First-principles data

(11-20) GaAl4As4Sb surface (R3m, rhombohedral), 8.2 Å slab / PBE / electron affinity: 4.20 eV
(010) CdHg2Te3 surface (Imm2, orthorhombic), 6.9 Å slab / PBEsol / electron affinity: 4.06 eV
WMoTeSe3, free-standing 2D crystal / PBEsol (remark: doubtful) / electron affinity: 3.56 eV
Sb2Se3 (Pnma, orthorhombic), free-standing 2D crystal, N = 2 layers / LDA / electron affinity: 4.45 eV [observed: Sb2Se3 (Pnma): electron affinity 4.15 eV]